Computed values

r2SCAN + spin-orbit coupling gives the sodium strontium mercury bromide Na2SrHgBr6 in #146 a spin splitting ΔE_VB of 4 meV, a linear-in-k valence-band spin-splitting parameter of 0.05 eV Å and a conduction-band spin splitting of 0.00 meV. r2SCAN + spin-orbit coupling gives RbMgSbS3 in P21/m a spin splitting ΔE_VB of 0.00 meV, a linear-in-k valence-band spin-splitting parameter of 0.00 eV Å, a conduction-band spin splitting of 0.00 meV and a k-linear conduction-band spin-splitting coefficient of 0.00 eV Å. r2SCAN + spin-orbit coupling gives Sc6PoO12 in #148 a spin splitting ΔE_VB of 0.00 meV, a linear-in-k valence-band spin-splitting parameter of 0.00 eV Å, a conduction-band spin splitting of 0.00 meV and a k-linear conduction-band spin-splitting coefficient of 0.00 eV Å. r2SCAN + spin-orbit coupling gives Rb3Ca2CdF9 in P-3m1 a spin splitting ΔE_VB of 0.00 meV, a linear-in-k valence-band spin-splitting parameter of 0.00 eV Å, a conduction-band spin splitting of 0.00 meV and a k-linear conduction-band spin-splitting coefficient of 0.00 eV Å. r2SCAN + spin-orbit coupling predicts that Sr2Pb7O16 in R-3 has a spin splitting ΔE_VB of 0.00 meV, a linear-in-k valence-band spin-splitting parameter of 0.00 eV Å, a conduction-band spin splitting of 0.00 meV and a k-linear conduction-band spin-splitting coefficient of 0.00 eV Å. r2SCAN + spin-orbit coupling gives the potassium tin sulfide KSnS3 in #2 a spin splitting ΔE_VB of 0.00 meV, a linear-in-k valence-band spin-splitting parameter of 0.00 eV Å, a conduction-band spin splitting of 0.00 meV and a k-linear conduction-band spin-splitting coefficient of 0.00 eV Å. r2SCAN + spin-orbit coupling predicts that the sodium lithium calcium chloride NaLiCaCl4 in #74 has a spin splitting ΔE_VB of 0.00 meV, a linear-in-k valence-band spin-splitting parameter of 0.00 eV Å, a conduction-band spin splitting of 0.00 meV and a k-linear conduction-band spin-splitting coefficient of 0.00 eV Å. r2SCAN + spin-orbit coupling predicts that the francium bromide FrBr2 in #139 has a spin splitting ΔE_VB of 0.00 meV, a linear-in-k valence-band spin-splitting parameter of 0.00 eV Å, a conduction-band spin splitting of 0.00 meV and a k-linear conduction-band spin-splitting coefficient of 0.00 eV Å.